First-principles data

HfZrCN (space group P21/m) / PW91 (remark: doubtful: it includes the strain energy of another functional's geometry) / E − E(P2/m order, 25% unlike pairs) -0.594 meV atom⁻¹